MnP4 (Cc) by r2SCAN → enthalpy of formation -0.3 eV/atom
Zr₅Al₃N (P6₃/mcm, no. 193), Bᵢ by r2SCAN (remark: with a doubt in its output) → B binding energy (one added atom) -0.19 eV
TaMoN (P4/nmm), (001) surface by r2SCAN (remark: on (001), with the saddle 0.24 eV below the gas) → E_a(H₂O(g) dissociative adsorption, r2SCAN) 0.00 eV
Mn₃FeRh₂As₃ (Amm2, no. 38) by r2SCAN → enthalpy of formation -0.4 eV/atom